α-cristobalite SiO2(101) with 4.9 single silanols per nm², adsorbed product of the step O-InMe2* + O3 → O-InMe(OOOMe)* (earlier: InMe3 binds at O-H and loses Me as CH4), coverage 0.61 per nm² by r²SCAN on r²SCAN+rVV10 geometries (remark: the product may have lower forms) → change in the vacuum energy level from the adsorbate-free to the adsorbate-covered surface -0.22 eV
hydroxylated α-Al2O3(0001), with 15.3 bridging OH per nm², intact adsorbed GaCl, coverage 0.73 per nm² by r²SCAN on r²SCAN+rVV10 geometries (remark: partly dissociated, with a bond stretched by over 18%) → change in the vacuum energy level from the adsorbate-free to the adsorbate-covered surface 1.15 eV
bare monoclinic HfO2(-111), reacted SiF4 (split into F3Si (on Hf and O) and F (on Hf)), coverage 0.76 per nm² by r²SCAN on r²SCAN+rVV10 geometries (remark: other products may be lower) → change in the vacuum energy level from the adsorbate-free to the adsorbate-covered surface 0.22 eV
Si(100)-(2×1), with one H on each dimer atom, adsorbed atomic S, coverage 0.85 per nm² by r²SCAN on r²SCAN+rVV10 geometries (remark: a bond of the surface opens) → change in the vacuum energy level from the adsorbate-free to the adsorbate-covered surface 0.17 eV